Calculated properties

- CaMgRh2Ge2 (P-3m1): PBEsol elastic constant C33 106.4 GPa, elastic constant C44 40.91 GPa, Drude plasma energy (mean over directions) 4.741 eV, Drude plasma energy (in the basal plane) 5.319 eV, Drude plasma energy (along c) 3.292 eV, resistivity times mean free path, ρλ (mean over directions) 12.67 10⁻¹⁶ Ω m²